formula  space group  case  functional  volume [Å³ per atom]
RaSnF₆ (radium tin fluoride)  R3̄  12 GPa  PET-MAD-S 1.6 (machine-learned potential)  13